DFT results

1. Cs4Au2AsP in Amm2: M06 computed bandgap energy 2.07 eV
2. monoclinic Al1 As1 B2 P2(100) surface in C2, 5.1-Å-thick slab: DFT (LDA) computed bandgap energy 0.17 eV
3. rhombohedral O6 Pb2 Ru1 Ta1(11-20) surface in R-3, 5.6-Å-thick slab: DFT (r2SCAN) computed bandgap energy 0.57 eV
4. triclinic Pb7 S2 Se2 Te3(110) surface in P-1, 8.5-Å-thick slab: AM05 computed bandgap energy 1.00 eV
5. Cu5 Sb1, slab model of the (010) surface, roughly 8 Å in thickness, outermost Sb sites occupied by Pb: DFT (PBEsol) computed bandgap energy 0.00 eV
6. monoclinic Ge1 S2 Sn1 Te2 in C2/m: BEEF-vdW computed bandgap energy 0.00 eV
7. tetragonal Hf1 In4 Pd5(101) surface in P4/mmm, 9.7-Å-thick slab: DFT (PBEsol) computed bandgap energy 0.00 eV
8. tetragonal In2 Sb4 Sn1 Zn1(100) surface in I-42m, 16.0-Å-thick slab: hybrid DFT (HSE06) computed bandgap energy 0.79 eV
9. rhombohedral Mg1 Pb3 S2 Se2(10-10) surface in R-3m, 3.6-Å-thick slab: r2SCAN+rVV10 computed bandgap energy 0.54 eV
10. monoclinic Hf1 N1 Zr1 in P2/m: OFR2 computed bandgap energy 0.00 eV
11. tetragonal Sb2 Sr2 Te1(100) surface in I4/mmm, 6.4-Å-thick slab: hybrid DFT (HSE06) computed bandgap energy 0.00 eV
12. hexagonal Fe1 Ga1 U1 in P-62m: PBEsol+SOC computed bandgap energy 0.00 eV
13. rutile-type RuO2(100) surface, 11.2-Å-thick slab: DFT (LDA) computed bandgap energy 0.00 eV; vs measured: bulk RuO2 (rutile, P42/mnm): band gap = 0 eV (metallic, no gap)
14. Ba1 Sr2 Zn1, slab model of the (110) surface, ~8 Å thick, indexed on the ordered crystal's axes, outermost Ba replaced by La: DFT (r2SCAN) computed bandgap energy 0.00 eV
15. ZrIr in Cmcm, (001) surface, 8.6 Å film: DFT (r2SCAN) computed bandgap energy 0.00 eV
16. trigonal Ba1 P2 Pd2 Sr1(11-20) surface in P-3m1, 6.2-Å-thick slab: mBEEF computed bandgap energy 0.00 eV